Calculated properties

Q: What does r²SCAN+rVV10 with HSE06 band edges give for In on Zn's site in ZnAl2Te4 [I-4] (in the growth that favours it most) (remark: further charges may be stable)?
A: The formation energy with Fermi level at valence band top (charge +1) is -0.96 eV, the formation energy with Fermi level at valence band top (charge 0) is 0.87 eV and the formation energy with Fermi level at valence band top (charge -1) is 2.70 eV.

Task: estimate the HSE06 hybrid DFT result for a carbon substitutional on phosphorus in Au3SnP7 [P2_1/m, #11] (site 4f at 0.17 0.08 0.83).
Answer: transition level above valence band (0/-1) 0.02 eV and transition level below conduction band (0/-1) 0.46 eV

Task: estimate the HSE06 hybrid DFT result for the gallium–calcium complex (Ga_Zr–Ca_Zr) in monoclinic ZrO2 [P2_1/c, #14] (remark: the host may rearrange around Ca_Zr–Ga_Zr(0)).
Answer: net spin moment (charge 0) 1 μB

Q: What does r²SCAN+rVV10 give for the (112) surface of TeSe [I4/mmm] (ending in TeSe over TeSe)?
A: The outer atoms move out from slab middle (Te) is 0.17 Å and the outer atoms move out from slab middle (Se) is -0.13 Å.